Simulation summary

Within HSE, the Ca-Li pair ($\mathrm{Ca_{Ga}}$–$\mathrm{Li_{i}}$) in hexagonal GaN (charge +1, spin 1/2, about Cs symmetry, nucleus: Ga with 4 N at 1.93 to 1.95 Å, 3.27 Å from the atom with the most spin) (remark: the isotropic part lacks core polarization) is found to have a gallium-69 contact hyperfine constant of -9.38 MHz and a Ga-69 dipolar hyperfine constant A$_{dip}$ (A∥ = A$_{iso}$ + 2A_dip) of 0.56 MHz.